monoclinic hafnium oxide, complex of an indium dopant on a hafnium site and a niobium dopant on a hafnium site, charge -1, spin 1/2, about C1 symmetry, nucleus: Hf with 7 O at 2.05 to 2.25 Å, 3.4 Å from the atom with the most spin
functional: DD-PBE0 on HSE06 geometries
net unpaired spin inside the atomic Voronoi polyhedron: 0.006 electrons